compound & space group & theory & formation energy [eV per atom] & experiment \\
\hline
FeB-type hafnium monosilicide & - & HSE06, corrected for spin-orbit coupling & -0.89 & formation enthalpy = -142 kJ/mol (298 K) \\
LiBaB$_9$O$_{15}$ & R-3c & BLYP & -2.66 & - \\